[DFT-PBEsol] NaMnH4 (space group Cmmm), (010) slab, 13.5 Å thick film: work function Φ = 4.63 eV
[HSE06@PBE] cesium cadmium fluoride (space group R-3m), biaxially strained by +3% in the ordered crystal's own (111) plane: computed largest energy gap near the Fermi level = 5.162 eV, computed gap between the highest occupied and lowest unoccupied levels = 5.162 eV
[MS2] ordered Ga0.4Al0.6Sb (space group Cm), (11-20) slab, 8.7 Å thick film (remark: doubtful: it includes the strain energy of another functional's geometry): specific surface energy = 0.64 J m⁻²
[DFT-PBE] stishovite (silicon dioxide) (space group P42/mnm), (100) slab, 8.5 Å thick film: electron affinity (EA) = 4.02 eV; vs lab value: SiO2 (amorphous): electron affinity = 0.9 eV (300 K, approximate)
[PBE+D3(BJ)] ordered Hf0.5Zr0.5Br4 (space group P2), S_Br (site 2 of 4), substituted fraction x = 1/32: substitutional energy = 2.35 eV
[DFT-PBE] calcite-type zinc carbonate, Sb_Zn, substituted fraction x = 1/6: total spin moment ms of the cell = 1 Bohr magnetons, maximum atom-resolved spin moment = 0.378 Bohr magnetons
[DFT-PBEsol] TaWSe4, two-dimensional (2D) nanosheet: work function Φ = 5.36 eV
[DFT-PBEsol] ordered Ge0.75Si0.25 (space group P3m1), As_Si, substituted fraction x = 1/9: substitutional energy = 0.42 eV
[DFT-r2SCAN] KMgScN2 (space group P-4m2), In_Mg, substituted fraction x = 1/8 (remark: doubtful: it includes the strain energy of another functional's geometry): substitutional energy = 2.63 eV
[DFT-HSE06] sodium hydride (space group I4/mmm), biaxially strained by +1% in the (001) plane: computed largest energy gap near the Fermi level = 4.784 eV, computed gap between the highest occupied and lowest unoccupied levels = 4.784 eV
[HSE06+D3(BJ)] zinc-blende indium(III) arsenide, (110) slab, 8.8 Å thick film: electron affinity (EA) = 3.90 eV; vs lab value: electron affinity = 4.9 eV (single crystal, (110) face, photoelectric threshold minus gap)
[DFT-r2SCAN] WSSe (space group P-3m1), two-dimensional (2D) nanosheet, 4 layers thick: valence band maximum below the vacuum level = 4.61 eV
[GFN1-xTB (tight binding)] 3R graphite (carbon), N_C, 3.12% N doping, -0.75% biaxial strain in the (0001) plane: computed gap between the highest occupied and lowest unoccupied levels = 0.000 eV
[DFT-r2SCAN] CrPAs (space group C2/m): electronic density of states near the Fermi level (within about 0.4 eV) = 0.290 states/eV per atom
[DFT-r2SCAN] ordered Si0.5Ge2.5N4 (space group Cc), V_Ge^{0} (site 3 of 5), 28 atoms per supercell, pure elements as reference (remark: doubtful: it includes the strain energy of another functional's geometry): defect formation enthalpy ΔHf = 9.16 eV
[PBE+D3(BJ)] ZB gallium(III) arsenide, (110) slab, 14.2 Å thick film (remark: doubtful: it includes the strain energy of another functional's geometry): specific surface energy = 0.81 J m⁻²; vs lab value: surface energy = 0.76 J/m² ((110) face, fracture surface energy)
[PBE+D3(BJ)] CsCl-type cesium hydride, V_Cs^{0}, Cs-rich case, periodic cell with 32 atoms (remark: doubtful: it includes the strain energy of another functional's geometry): defect formation enthalpy ΔHf = 2.25 eV
[DFT (LDA)] AlCu (space group R-3m), (11-20) slab, 8.3 Å thick film: electronic density of states near the Fermi level (within about 0.2 eV) = 0.435 states/eV per atom
[DFT (LDA)] Be3ZnSTeSe2 (space group Cm), (010) surface, 7.6 Å film: computed minimum direct band gap = 2.002 eV
[r2SCAN+D3(BJ)] ScInSe3 (space group P3m1), two-dimensional (2D) nanosheet, 2 layers thick (remark: doubtful: the k-mesh, or the interpolation on it, may be too coarse): work function Φ = 3.81 eV
[DFT (LDA)] Li2PdGa (space group F-43m), (110) slab, 6.4 Å thick film: electronic density of states near the Fermi level (within about 0.2 eV) = 0.500 states/eV per atom
[PET-OMat-S (machine-learned potential)] ordered W0.5Mo0.5 (space group Imma), (010) slab, 6.7 Å thick film: specific surface energy = 3.04 J m⁻²
[DFT-PBEsol] IrCoSi2 (space group P21), (100) surface, 9.2 Å film (remark: doubtful: it includes the strain energy of another functional's geometry): specific surface energy = 2.52 J m⁻²
[DFT-PBEsol] Rb2Zr3OF12 (space group R-3m), Rb_i^{0}, 36 atoms per supercell: total spin moment ms of the cell = 1 Bohr magnetons, maximum atom-resolved spin moment = 0.086 Bohr magnetons
[DFT-r2SCAN] Pd (space group Fm-3m) (remark: doubtful): electronic density of states near the Fermi level (within about 0.4 eV) = 1.603 states/eV per atom
[DFT-HSE06] w-boron nitride, (10-10) slab, 8.8 Å thick film: valence band maximum below the vacuum level = 7.20 eV
[DFT (LDA)] alpha-ThSi2-type LaSi2 (space group I41/amd), (100) surface, 8.7 Å film (remark: doubtful): electronic density of states near the Fermi level (within about 0.2 eV) = 0.634 states/eV per atom
[DFT (LDA)] Ag6GaSn (space group P-6m2): computed Eg = 0.00 eV
[DFT-PBE] WMoGe2Si2 (space group Cmmm), (010) surface, 4.0 Å film: mean nearest-neighbour distance = 2.562 Å, z_max − z_min of the slab's atomic positions = 2.711 Å, minimum interatomic distance = 2.389 Å
[AM05] In5AlAs2Sb4 (space group P3m1): computed gap between the highest occupied and lowest unoccupied levels = 0.000 eV
[DFT-PBE] Al6As4SbP (space group Cm), (010) slab, 18.4 Å thick film: computed Eg = 0.84 eV
[DFT-PBE] CoPt, (110) surface slab, ~11 Å thick: computed Eg = 0.00 eV